[DFT-r2SCAN] melt-quenched amorphous Fe74Sn26 (remark: a learned potential made the glass; some cells are partly ordered): harmonic lattice specific heat CV at 100 K = 0.220 J/(g K), harmonic lattice specific heat CV at 150 K = 0.275 J/(g K), harmonic lattice specific heat CV at 200 K = 0.302 J/(g K), harmonic lattice specific heat CV at 250 K = 0.316 J/(g K), harmonic lattice specific heat CV at 300 K = 0.324 J/(g K), harmonic lattice specific heat CV at 400 K = 0.333 J/(g K)
[r2SCAN+rVV10] amorphous B58Si27Al15 oxide (remark: a learned potential made the glass): harmonic lattice specific heat CV at 100 K = 0.315 J/(g K), harmonic lattice specific heat CV at 150 K = 0.469 J/(g K), harmonic lattice specific heat CV at 200 K = 0.604 J/(g K), harmonic lattice specific heat CV at 250 K = 0.723 J/(g K), harmonic lattice specific heat CV at 300 K = 0.825 J/(g K), harmonic lattice specific heat CV at 400 K = 0.988 J/(g K)
[r2SCAN+rVV10] glassy Y0.55Hf0.2Zr0.2Si0.05O1.725 (remark: a learned potential made the glass): ion-clamped dielectric constant = 4.05, static permittivity εs = 20.2
[DFT-r2SCAN] melt-quenched amorphous Mo19Ni5Ta76 (remark: a learned potential made the glass; some cells are partly ordered): harmonic lattice specific heat CV at 500 K = 0.155 J/(g K), harmonic lattice specific heat CV at 600 K = 0.156 J/(g K)
[r2SCAN+rVV10] glassy Si0.67Al0.33OxNy (N/(N+O) = 0.38) (remark: a learned potential made the glass; this method failed its lab check; its conductivities tend to be low): harmonic Allen-Feldman heat conductivity at 300 K = 1.20 W m-1 K-1, thermal diffusivity coefficient at 300 K = 0.582 mm²/s
[r2SCAN+rVV10] glassy As44Ge16P7Se33 (remark: a learned potential made the glass; its conductivities tend to be high): κ_min (Cahill-Pohl, 300 K) = 0.33 W m-1 K-1, Cahill–Pohl κ_min in the high-temperature limit = 0.33 W m-1 K-1, longitudinal acoustic velocity = 2.61 km s⁻¹, transverse sound velocity = 1.40 km s⁻¹
[r2SCAN+rVV10] glassy Ti0.61Hf0.31Pb0.08O1.92 (remark: a learned potential made the glass; this method failed its lab check; its conductivities tend to be low): thermal conductivity (Allen-Feldman, 100 K) = 0.390 W m-1 K-1, thermal conductivity (Allen-Feldman, 150 K) = 0.576 W m-1 K-1, thermal conductivity (Allen-Feldman, 200 K) = 0.719 W m-1 K-1, thermal conductivity (Allen-Feldman, 250 K) = 0.824 W m-1 K-1, thermal conductivity (Allen-Feldman, 400 K) = 0.995 W m-1 K-1, thermal conductivity (Allen-Feldman, 500 K) = 1.05 W m-1 K-1
[DFT-r2SCAN] amorphous Fe75Ta10C8Co7 (remark: a learned potential made the glass): mass per unit volume = 8.949 g/cc, ⟨CN⟩ = 12.155, avg. bond length = 2.582 Å, formation energy per atom (E_form) = 0.167 eV per atom